DFT results

1. low-density a-InGaZnO4 model with ρ = 4.75 g·cm⁻³, O atom (neighbours Ga at 1.91 Å (which has 4 O), In at 1.99 Å (4 O), In at 2.04 Å (5 O); 2.8 Å from the defect) at an O vacancy holding one H (charge +1; as H on metal; the missing O was bonded to 2 In and 1 Ga; nearest metals Ga at 1.8 Å, In at 2.3 Å, In at 2.7 Å, Zn at 3.2 Å and In at 3.5 Å): HSE06 on r2SCAN geometries (remark: such values missed their lab check; a learned potential made the glass) ¹⁷O quadrupole coupling C_Q (eQV_zz/h) 5.49 MHz, electric field gradient asymmetry parameter 0.38
2. amorphous Si3N4 with 4.3 NH2 and 4.3 NH per nm², reaction Mo(CO)6 → Mo(CO)5* + CO at a full inhibitor layer of 1,2,4-triazole (bound by triazole + NH2* → C2H2N3* + NH3; 3.4 per nm²), less one molecule per cell,, 1.16 nm² cell, gas at 10 Pa: transition-state theory on r2SCAN+rVV10 (remark: not checked against measurements; its edge-sharing tetrahedra may be unusually reactive; one patch of a glass that a learned potential made; the slab has a lower form; with estimated vibrations) log10 of the prefactor of the reaction from the adsorbed state in s⁻¹ at 250 °C 12.4, log10 of the first-order rate constant for reaction of the adsorbed species, in s⁻¹, at 250 °C -3.2
3. a parallel bilayer of H-MoTe2 midway between AbA BcB and AbA CaC stacking, under a vertical pressure of 2 GPa, sites lettered from the bottom, anions in capitals: optB86b-vdW (remark: not checked against measurements; sensitive to the choice of valence shells) relative enthalpy ΔH with respect to AbA BcB stacking 41.43 meV per unit cell, d_int (distance between the layers' facing atomic planes) 3.338 angstrom
4. amorphous Ga2O3, O atom (bonded to 3 Ga; 3.20 Å from the defect) at an O vacancy (charge +2; the missing O was bonded to 2 Ga; nearest metals Ga at 2.4 Å, Ga at 2.7 Å, Ga at 3.0 Å, Ga at 3.3 Å and Ga at 3.5 Å): HSE06 on r2SCAN geometries (remark: such values missed their lab check; a learned potential made the glass) ¹⁷O quadrupole coupling C_Q (eQV_zz/h) 4.67 MHz
5. thermal atomic layer deposition of TaSi2 from TaI5 followed by SiH3CH3 on the Si-terminated TaSi2(10-12) surface, doses: 10 Pa for 2 s then 100 Pa for 10 s, with 5 s purges: a mean-field microkinetic model on r2SCAN+rVV10//rev-vdW-DF2 (worse than guessing on published processes) (remark: this model missed its lab check; growth from the precursor alone may be false; saturation is unsure, as dense layers rebuild the surface; no growth of TaSi2, with solid TaC favoured; that may be false, as this functional puts deposition too far uphill) net growth per cycle (GPC) of Si at 200 °C 0.00 atoms/nm², net growth per cycle (GPC) of Ta at 200 °C 0.00 atoms/nm²
6. amorphous MoO3 with 4.1 OH per nm² (a model of molybdenum's native oxide), reaction O-H* + Si(nPr)(OMe)3 → O-Si(nPr)(OMe)2* + MeOH (Si(nPr)(OMe)3 = trimethoxy(propyl)silane), 1.46 nm² cell, gas at 10 Pa: transition-state theory on HSE06-D3(BJ)//r2SCAN+rVV10 (remark: r2SCAN+rVV10 missed its lab check on sticking probabilities; a lower path may exist; one patch of a glass that a learned potential made) activation energy of the reaction from the adsorbed state, from the local Arrhenius slope at 250 °C 0.98 eV, log10 of the first-order rate constant for reaction of the adsorbed species, in s⁻¹, at 250 °C 2.4, log10 k_r (reverse reaction, k_r in s⁻¹) at 250 °C 2.4, log10 of the reaction probability at 250 °C -7.6
7. the gas-phase dissociation Si(iBu)Cl2 → Si(iBu)Cl + Cl: CCSD(T)//ωB97X-D3(BJ) (remark: not checked against measurements) ΔE_diss(0 K) 3.33 eV
8. zinc blende InP [F-43m, no. 216], Ta-for-In substitution: HSE06 hybrid DFT minimum Ta–P interatomic distance in charge state +2 2.40 angstrom, Ta displacement from the ideal lattice site, charge state +2 0.06 angstrom
9. polar orthorhombic (Pca21) ZrO2 with Sr on 3.12% of the cation sites and compensating vacancies on 1.56% of the O sites, (001) film at +2% biaxial strain, one quasi-random Zr31SrO63 cell: r2SCAN+rVV10 ⟨Z*⟩ of Sr 2.63 e, ⟨Z*⟩ of Zr 5.34 e, ⟨Z*⟩ of O -2.67 e
10. [1-100] symmetric tilt grain boundary with (11-27) boundary plane in hcp Re: r2SCAN meta-GGA (remark: this method missed its lab check; may depend on the cell's size) interfacial energy of the grain boundary 1.636 J/m2, BFV (boundary free volume per unit area) 0.22 angstrom
11. polar Pca2₁ Hf0.5Zr0.5O2 containing Y on 12.5% of cation sites together with compensating O-site vacancies on 3.12% of O sites, (111) film, -2% biaxial strain, one Hf14Zr14Y4O62 SQS: DFT-LDA (remark: not checked against measurements) cell parameter a 5.150 angstrom, lattice constant b 5.011 angstrom, unit-cell dimension along the c axis 5.065 angstrom
12. wurtzite Al0.75Sc0.25N in which Mg replaces 2.08% of the cations and O replaces 2.08% of the anions, zero stress, one Al35Sc12MgN47O SQS supercell, best unconstrained minimum-energy path found for switching 48 f.u.: r2SCAN meta-GGA (remark: not checked against measurements) ferroelectric switching energy barrier 73.9 meV per formula unit